First-principles data

optB88-vdW gives α-PbO in P4/nmm a lowest optical phonon at the zone centre (negative if imaginary) of 81.79 cm⁻¹. SevenNet-l3i5 (machine-learned potential) predicts that orthorhombic RuIrGe2 in #26 has a lowest optical phonon at the zone centre (negative if imaginary) of 74.36 cm⁻¹. r²SCAN gives orthorhombic FrCs3Br4 in #65 (-1.5% isotropic strain within the (010) plane) a longest distance from Fr to its first shell of neighbours of 3.722 Å and a strain normal to the (010) plane of 0.374 %. HSE06 gives cubic MgF2 in #227 a calculated smallest direct gap of 8.548 eV. As measured, MgF2 (P42/mnm) has an optical gap of 11.8 eV (single crystal).